Simulation summary

Cs2CoPd3F12 (space group P-1) by r2SCAN+U -> Co atomic magnetic moment μ(Co) 2.61 μ_B
MnCu3Zn12 (space group P4/mmm) by r2SCAN meta-GGA -> volume magnetization μ0M 0.17 T, spin polarisation at the Fermi level -22 %
RuAl₂ (space group I4/mmm, #139) by r2SCAN meta-GGA -> modulus of rigidity 139 GPa, modulus of elasticity 333 GPa, Poisson's ratio σ 0.20, theoretical density 6.26 g cm⁻³, K 185 GPa, universal elastic anisotropy index 0.38; vs experiment: RuAl2 (Fddd): density = 6.206 g/cm³ (X-ray)
Sc₈CSe₃S₃ (space group R3̄m, #166) by r2SCAN meta-GGA -> unscreened plasma energy of the conduction electrons 2.57 eV, minimum unscreened plasma energy over polarizations 1.91 eV, position of the lowest plasmon resonance 18.10 eV, plasmonic FOM (−Re ε/Im ε) at 633 nm 0.30, αs (opaque sample) 51 %, luminous transmittance T_lum for a 10 nm thin film 55 %